Simulation summary

Within HSE06, Ag2ThBa2Se5 (space group C2/m) is found to have a volume of 29 Å³ per atom. The (11-20) surface plane of ordered AlP0.25As0.25Sb0.5 (space group P3m1) (6.2-Å-thick slab) was studied in optB88-vdW, where its ionization energy equals 5.2 eV. The (10-10) surface plane of Pt2Ca (space group P63/mmc) (4.6-Å-thick slab) was studied in SOGGA, where its work function equals 3.3 eV. Substitutional Rh on the Pt site (Rh_Pt) (site 3 of 3) in a sheet of Pt3VS2Se6 (11.1% Rh substitution) was studied in r2SCAN, where its ionization energy equals 5.6 eV. A neutral In vacancy (VIn) (site 2 of 4) in ordered InP0.5As0.5 (space group Cc) (32-atom simulation cell, with respect to the elemental phases) was studied in r2SCAN, where its formation enthalpy equals 4.6 eV. Zn7Ru9Sb8 (space group Fm-3m) was studied in mBEEF, where its average DOS within approximately ±0.4 eV of the Fermi level equals 0.616 states/eV per atom. Within SevenNet-l3i5 (machine-learned potential), substitutional Zn on the Ni site (ZnNi) in L10 PtNi (1 of 16 replaced) is found to have an energy of substitution of -1.1 eV. Within r2SCAN, the (001) surface of ZrTa2C3 (space group I4/mmm) (20.3 Å film) is found to have an average DOS within approximately ±0.2 eV of the Fermi level of 0.326 states/eV per atom. TiRu2NiSi2 (space group P4mm) was studied in r2SCAN, where its volume equals 13 Å³ per atom. Within r2SCAN, the (100) surface plane of AgPdSrSi2 (space group I-4m2) (6.5-Å-thick slab) is found to have a work function of 3.8 eV. Ga5PNAs2Sb (space group Cm) was studied in PBEsol, where its volume equals 20 Å³ per atom. A sheet of PtSn2Hf2Se10 (space group Cm) (number of layers: 1) was studied in HSE06, where its calculated Eg^dir equals 1.823 eV. Substitutional Ba on the Sr site (BaSr) in Bi2SrO6 (space group P-31m) (1 of 6 replaced) was studied in HSE06 (remark: doubtful: it includes the strain energy of another functional's geometry), where its energy of substitution equals 0.0 eV. A neutral Ca vacancy in CaAu2Si2 (space group I4/mmm) (25-atom cell, from the pure elements) was studied in SOGGA, where its formation enthalpy equals 3.7 eV. SnNaF2Br (space group P21/m) was studied in rev-vdW-DF2, where its electron effective mass equals 0.65 m_e. Within DD-r2SCANH, a neutral Rh interstitial (Rh_i) in RhZrAs (space group F-43m) (24 atoms per supercell) (remark: doubtful) is found to have a calculated maximum gap around the Fermi energy of 0.325 eV and a calculated HOMO-LUMO gap of 0.000 eV. Substitutional Co on the Fe site (CoFe) in AlFeGe (space group P42/mmc) (1 of 8 replaced) was studied in r2SCAN+rVV10, where its average DOS within approximately ±0.4 eV of the Fermi level equals 0.592 states/eV per atom. The (100) surface plane of Pt2Ti2Mg (space group P4/mbm) (3.8-Å-thick slab) was studied in HSE12s, where its work function equals 4.0 eV. Within PBEsol, substitutional Pt on the Rh site (PtRh) in Co7Rh (space group Fm-3m) (1 of 4 replaced) is found to have an energy of substitution of -0.4 eV. Within TM, neutral antisite Ta on the Pt sublattice (TaPt) in PtTa (space group P4/nmm) (supercell size: 32 atoms, chemical potential limit: Pt-rich) (remark: doubtful: it includes the strain energy of another functional's geometry) is found to have a formation enthalpy of 3.2 eV. Within r2SCAN, a neutral Sn vacancy (VSn) in SnTi3C (space group Cmcm) (30 atoms per supercell) is found to have a mean radial displacement of the defect's first coordination shell (positive outward) of -0.027 Å and a displacement d_max of the most displaced host atom of 0.146 Å. The (10-10) surface of Pb6Se5Te (space group P-3m1) (7.5 Å film) was studied in rSCAN, where its ionization energy equals 5.3 eV. Ag6TeO8 (space group R-3) was studied in r2SCAN, where its length of lattice vector a equals 8.812 Å and its c lattice constant equals 9.093 Å. Substitutional Rh on the Co site (RhCo) (site 2 of 3) in Co3FeY2Si4 (space group P-4m2) (1 of 12 replaced) was studied in SevenNet-l3i5 (machine-learned potential), where its energy of substitution equals -0.6 eV.